Simulation summary

α-cristobalite SiO2(101) with 4.9 single silanols per nm², band of the torsion of OH bonded to Si (one mode per cell) at the reacting site before the step O-HfCl3* + H2Se → O-HfCl2(SeH)* + HCl (earlier: HfCl4 binds at O-H and loses Cl as HCl), 1.6 nm² cell by PBEsol (remark: not checked against measurements; rough, from few k-points) → infrared intensity (per cell, summed over both in-plane directions) 110 km/mol